Simulation summary

orthorhombic V2Ru2Ga(010) surface [Cmcm, no. 63], 10.6 Å thick film by LDA -> work function 5.24 eV
tetragonal Ta2Nb2CrN5(110) surface [I4mm, no. 107], 4.3 Å thick film by MACE-MPA-0 (machine-learned potential) (remark: not the ground state) -> surface energy γ 1.45 J m⁻²
tetragonal BaGaAlS4 [P4/nbm, no. 125] by r²SCAN -> c33 102.0 GPa, c44 18.01 GPa, VRH Poisson's ratio 0.259, longitudinal wave velocity of the polycrystalline aggregate 4.327 km s⁻¹, S-wave velocity of the polycrystalline material 2.468 km s⁻¹, Debye temperature ΘD from the average sound velocity 276.0 K
tetragonal Y3Te2Se(110) surface [I4/mmm, no. 139], 11.8 Å thick film by r²SCAN+SOC (remark: doubtful: it includes the strain energy of another functional's geometry) -> surface energy γ 0.36 J m⁻²
Sn2SiGe3 [I-4m2] by GGA-PBEsol -> volume per atom 25.9 Å^3/atom
rhombohedral Au2SnSb(11-20) surface [R-3m, no. 166], 14.2 Å thick film by GGA-PBEsol -> work function 4.59 eV
rhombohedral Mn2Co4AlGe [R-3m, no. 166], Cu_{Mn} defect, 1/8 substitution by GGA-PBEsol -> electronic DOS in a window of about ±0.4 eV centered on the Fermi energy 0.618 states/eV per atom, spin polarization near the Fermi level 40.04 %, total magnetic moment per cell 32.12 μB, largest on-site spin moment 2.756 μB
monoclinic Si4PN3 [C2/m, no. 12] by vdW-DF2 (remark: doubtful: the gap is so narrow that the bands may be inverted) -> electron effective mass m* 0.36 m_0
BaFeRhAs2 [I-4m2], neutral Fe vacancy, 25-atom cell by PBEsol+DMFT -> highest long-lived on-site d-electron moment in the paramagnetic (PM) phase 0.446 μB, highest instantaneous on-site magnetic moment of the d electrons 1.880 μB
orthorhombic AgIn2SbTe2 [Cmc21, no. 36] by HSE -> calculated E_gap 0.44 eV
orthorhombic perovskite LaYO3 by B3PW91 -> calculated E_gap 6.58 eV
TaRuPd2 [P4/mmm] by GGA-PBEsol -> length of lattice vector a 3.812 Å, c 4.035 Å